Computed values

TiIr2In (space group P4/mmm), (110) surface, 6.3 Å film
functional: r2SCAN
vacuum work function: 4.58 eV